Computed values

formula	space group	case	measured	functional	remark	result
ordered SbGaSe1.5Te1.5	P2/m	-	-	optB88-vdW	doubtful: it includes the strain energy of another functional's geometry	formation energy from the elements -0.2 eV/atom
Zn4PbS3Se2	I4mm	-	-	PET-OMAD-S (machine-learned potential)	-	elastic stiffness c11 131.8 GPa; elastic stiffness c12 30.79 GPa; elastic stiffness c13 46.81 GPa; elastic stiffness c33 51.06 GPa; elastic stiffness c44 -71.66 GPa
RuCaO4	I41/amd	-	-	HSE06	-	calculated energy gap 2.4 eV
CdMg2Li9O3	P-3m1	-	-	HSE06	-	calculated energy gap 0.0 eV
PbTiMg2	P4/mmm	-	-	PBEsol	without LO-TO splitting	highest optical phonon frequency at Γ 280 cm^-1
Pd5Ag2Te	I4mm	-1.2% uniaxial strain along [001]	-	r2SCAN	-	mean ε_trans 0.597 %
Sn2CuAg2	I4mm	-	-	vdW-DF-C09	-	N(E) within ~0.2 eV of E_F 0.342 states/eV per atom
NiCo3Zr4Si4	I-42m	+1% isotropic strain within the (001) plane	-	PBEsol	-	out-of-plane strain normal to (001) -0.782 %
CsKTeF6	P312	-	-	AK13	-	E_onset (α = 10 μm⁻¹) 4.917 eV; spectral reflectance at 589 nm 3.703 %; refractive index at a wavelength of 589 nm 1.477; extinction coefficient k at 589 nm 0.000; refractive index at a wavelength of 193 nm 1.175; extinction coefficient k at 193 nm 0.000
ZrCoPtAl	F-43m	-	-	BLYP	-	N(E) within ~0.2 eV of E_F 0.758 states/eV per atom; Fermi velocity averaged over the Fermi surface 2.779 10⁵ m/s; DOS spin polarization near E_F -17.77 %; highest spin moment of any atom 1.312 μ_B
15R-silicon carbide	-	[11-20], [1-100] shear strain component = +1.5%	unstrained SiC (alpha, wurtzite, P63mc): hole mass = 1 m_e (300 K)	r²SCAN+D4	-	harmonic mean of the directional hole effective masses 0.682 m0
Ni2Pt5Co2Ru	P2/m	-	-	PBEsol+DMFT	-	largest persistent d-electron local moment in the paramagnet 1.221 μ_B; largest unscreened (instantaneous) d-shell local moment 1.771 μ_B; quasiparticle mass renormalization 2.195
Hg3S2Se	P63mc	+3% isotropic strain within the (0001) plane	-	B1WC	-	calculated energy gap 0.0 eV
RhHfP	Pnma	+1.5% isotropic strain within the (001) plane	-	r2SCAN	-	longest center-to-vertex distance in the Rh coordination polyhedron 3.068 Å; out-of-plane strain normal to (001) -1.088 %
BeAu2SiTe4	I-42m	-	-	mBEEF	-	formation energy from the elements -0.2 eV/atom
MoTaZr2Ge2	Pmc21	-	-	PET-OMat-S (machine-learned potential)	without LO-TO splitting	highest optical phonon frequency at Γ 274 cm^-1
PtAg2F6	P-3m1	at the lattice parameters of K2PtF6	-	PBEsol	-	calculated energy gap 1.8 eV
W3TiS7Se	P3m1	-	-	rev-vdW-DF2	-	N(E) within ~0.4 eV of E_F 0.173 states/eV per atom
BaGaSiF	P4/nmm	on the lattice of BaAlSiF	-	SCAN+rVV10	-	calculated energy gap 0.0 eV
zinc iodide (ZnI2)	-	freestanding sheet	-	PBEsol	-	electron affinity χ 4.0 eV
RhCa2	Pnma	-	-	optB88-vdW	-	cell volume per atom 25 Å^3/atom
SnMo4V	Cmmm	at a pressure of 3 GPa	-	PBEsol	-	calculated energy gap 0.0 eV
PtRh2Mg6	P-3m1	-	-	PBEsol	-	formation energy from the elements -0.4 eV/atom
TlIrNbLi	F-43m	at the lattice parameters of LiNbIrAl	-	PBEsol	-	average nearest-neighbor distance 2.648 Å; avg. NN distance at the Tl site (8 neighbors) 2.648 Å
Mn2Mo3Pt2Ni3	P4/mmm	-1% biaxial strain in the (110) plane	-	PBEsol	doubtful: a reported test of magnetic order or of stability may not show what is said of it	highest spin moment of any atom 3.276 μ_B
Al2Au5Y	I4/mmm	-	-	PET-OMat-S (machine-learned potential)	without LO-TO splitting	highest optical phonon frequency at Γ 235 cm^-1
Rh3V	Pm-3m	+0.8% isotropic strain within the (001) plane	-	r²SCAN+rVV10	-	Fermi velocity averaged over the Fermi surface 5.061 10⁵ m/s; strain energy E_s 2.427 meV/atom; mean in-plane stress (negative in compression) 3.672 GPa
Zn2SrRb2S4	C2/m	at the lattice parameters of Cs2SrZn2S4	-	RS-DDH	-	calculated minimum direct band gap 3.842 eV
CoMo2Si2	C2/m	-	-	r²SCAN+rVV10	doubtful: it includes the strain energy of another functional's geometry	formation energy from the elements -0.3 eV/atom
Co5FeGe2	I4/mmm	-	-	MACE-MPA-0 (machine-learned potential)	-	bulk modulus K 196 GPa
PtFe4Hf	F-43m	parallel (FM) spin order	-	PBEsol	-	N(E) within ~0.2 eV of E_F 0.873 states/eV per atom; DOS spin polarization near E_F -24.09 %; highest spin moment of any atom 1.923 μ_B
yttrium disilicate (Y2Si2O7)	C2/m	at the lattice parameters of La2Si2O7	-	HSE06	-	average nearest-neighbor distance 1.786 Å; avg. NN distance at the Y site (6 neighbors) 2.389 Å